Computed values

We ran PBEsol on Au2 Cs1 F8 K1 (Imm2, orthorhombic) and found that its formation energy from the elements is -1.8 eV/atom.
We ran PBEsol on Al4 As6 In3 Sb1 (Cm, monoclinic) and found that its formation energy from the elements is -0.3 eV/atom.
We ran rev-vdW-DF2 on Pt2 Se4 Te2 W1 (C2/m, monoclinic) (remark: doubtful: it includes the strain energy of another functional's geometry) and found that its formation energy from the elements is -0.1 eV/atom.
We ran r2SCAN+SOC on Bi1 Se1 Zr1 (Immm, orthorhombic) and found that its formation energy from the elements is -0.9 eV/atom.
We ran r2SCAN+SOC on Ac1 Rb2 Te4 Y1 (P2/m, monoclinic) and found that its formation energy from the elements is -1.7 eV/atom.
When Al4 As5 B1 (R3m, rhombohedral) is calculated with rev-vdW-DF2, the formation energy from the elements is -0.3 eV/atom.
We ran r²SCAN on B2 Nb1 W2 (P4/mbm, tetragonal) and found that its formation energy from the elements is -0.4 eV/atom.
When Mg2Sb2Se3SI2 (Cm) is calculated with vdW-DF, the formation energy from the elements is -0.9 eV/atom.